First-principles data

ordered MgZr0.5Ti0.5O3 (C2/m)
functional: rigid-ion Morse (force field)
frequency of the lowest Γ-point optical mode (negative values denote imaginary frequencies): -98.83 cm⁻¹

Sr2PdLiN (P4/mmm)
functional: HSE12
frequency of the lowest Γ-point optical mode (negative values denote imaginary frequencies): 53.84 cm⁻¹

rocksalt cesium fluoride (Fm-3m), uniaxial [001] strain of +0.8%
functional: DFT-PBEsol
frequency of the lowest Γ-point optical mode (negative values denote imaginary frequencies): 107.8 cm⁻¹

barium trisulfide (Aea2), uniaxial [010] strain of +1.2%
functional: DFT-PBEsol
frequency of the lowest Γ-point optical mode (negative values denote imaginary frequencies): 47.07 cm⁻¹